Computed values

| Formula | Case | lab value | Functional | Ionization potential [eV] |
|---|---|---|---|---|
| (110)-oriented 3C-aluminum nitride surface | film thickness 7.7 Å | AlN (P63mc): ionisation energy 9.5 eV (air-exposed epitaxial film, unchanged after sputter and anneal, synchrotron ARUPS) | HSE06@PBE | 6.4 |